Calculated properties

* α-FeNaO2 [R-3m]: PBE (remark: not the ground state) density of states within about 0.4 eV of the Fermi level 0.451 states/eV per atom, spin polarisation near the Fermi level -1.75 %, largest spin moment on one atom 3.822 μB; vs experiment: FeNaO2 (β, Pna21): ordered moment 4.2 μB (for Fe, 290 K)
* WMoN2 [P-3m1], (10-10) surface, 4.9 Å film: PET-OMAD-S (machine-learned potential) surface energy 1.84 J/m²
* Fe2Co3PtNi2 [R3m]: EAM (force field) shear modulus (Hill average) 52.05 GPa, Young's modulus (Hill average) 141.0 GPa, elastic constant C11 263.0 GPa, elastic constant C12 125.1 GPa, elastic constant C13 97.87 GPa, elastic constant C33 285.6 GPa
* SnPt2S2Se4 [C2]: PET-MAD-S 1.6+D3(BJ) (machine-learned potential) bulk modulus 41 GPa
* monoclinic MoTaSe4 [Cm], 2D form, 1 ML: PBE+D3(BJ) work function 5.37 eV
* trigonal Ga8Se5S3 [P3m1], neutral Se_S (site 1 of 3), 48 atoms per supercell, pure elements as reference: r2SCAN+D3(BJ) formation energy 0.24 eV
* rhombohedral AlInO3(11-20) surface [R3c], 10.3 Å thick film: PBEsol ionization energy 6.65 eV
* monoclinic WNbS2Se2 [Cm]: PBE+D3(BJ) density of states within about 0.2 eV of the Fermi level 0.497 states/eV per atom, shear modulus (Hill average) 41.89 GPa, Young's modulus (Hill average) 101.6 GPa
* monoclinic Nb2Br7Cl [Cm]: PBE+D3(BJ) bulk modulus 16 GPa
* cubic WLi2O4 [Fd-3m]: SCAN computed widest gap near the Fermi level 5.080 eV, computed gap between filled and empty levels 5.080 eV; vs experiment: WLi2O4 (R-3): optical gap 3.5 eV (indirect-transition Tauc fit, Kubelka-Munk Tauc plot)
* trigonal Ta2ZrC3 [P-3m1], neutral Ta_Zr, 24 atoms per supercell, pure elements as reference: PET-OMat-S (machine-learned potential) formation energy 0.81 eV
* monoclinic GeAs [C2/m], sheet, 2 layers: HSE06@PBE ionization energy 5.10 eV
* rhombohedral Ti8C5 [R-3m], neutral Va_C (site 1 of 3), 26-atom supercell, C-rich conditions: PBEsol formation energy 2.92 eV
* LiMg2Pt [R-3m], Au substituting for Li, under +2% of biaxial strain in the (111) plane, 1 in 8: MACE-MPA-0 (machine-learned potential) substitution energy -0.38 eV
* orthorhombic GeSi3C3Sn [Pmm2]: r²SCAN volume 13.9 Å³ per atom
* orthorhombic Ti2GeO6 [C222]: PBE (remark: doubtful: the cell and its end members may not have kept one structure) energy of mixing from TiO2 and GeO2 in the P6222 structure -19.72 meV/atom